Calculated properties

With a mean-field microkinetic model on optB88-vdW//rev-vdW-DF2 (worse than guessing on published processes), we obtain for the WOCl4/Zn(C2H5)2 thermal ALD process for W on W(110) (doses: 10 Pa for 2 s then 100 Pa for 10 s, with 5 s purges) (remark: this model missed its lab check; no growth of W, with solid C favoured; that may be false, as this functional puts deposition too far uphill) a net W growth per cycle (200 °C) of 0.00 atoms/nm², a net W growth per cycle (300 °C) of 0.00 atoms/nm² and a net W growth per cycle (400 °C) of 0.00 atoms/nm².